Nb5Si3 on Si(111), with segregated Pt | r2SCAN with HSE06 band edges (remark: this method failed its lab check) | n-type barrier height: 0.75 eV | p-type barrier height: 0.37 eV
Si(110) contacted by HfSi2, with segregated Sb | r2SCAN with HSE06 band edges (remark: this method failed its lab check) | n-type barrier height: 0.31 eV | p-type barrier height: 0.81 eV
TaB2(10-11)/BaZnO2(10-10) | r2SCAN+rVV10 with HSE06 band edges (remark: this method failed a lab check: a barrier's change between two metals on one substrate) | n-type barrier height: 1.59 eV | p-type barrier height: 2.39 eV
TaSb2(20-1)/YAlO3(001) | r2SCAN+rVV10 with HSE06 band edges (remark: this method failed a lab check: a barrier's change between two metals on one substrate) | n-type barrier height: 3.75 eV | p-type barrier height: 3.61 eV